- one HCl molecule on free-standing monolayer h-BN with a ten-atom, two-ring pore whose 8 edge atoms are each terminated by one H, at the permeation transition state, relaxed defect with two inequivalent sides, one labeled upper: r²SCAN+rVV10 mean in-plane displacement of the closest H atoms away from the guest (opening widening) 0.13 angstrom, mean in-plane displacement of the closest N atoms away from the guest (opening widening) 0.08 angstrom